At the DFT (r2SCAN) level, Si substituting for Cu at the (101)[010] symmetric tilt grain boundary in θ-CuAl2 (solute coverage 4.34 atoms/nm²) (remark: a lower structure of the clean boundary exists; the solute's site lies off the boundary plane) shows a minimum Si–Cu separation of 2.42 Å, a minimum Si–Al separation of 2.47 Å, a Bader-analysis charge state of the silicon solute (negative = electrons gained) of -1.84 e and a dilation normal to the GB plane relative to the clean GB of 0.23 Å.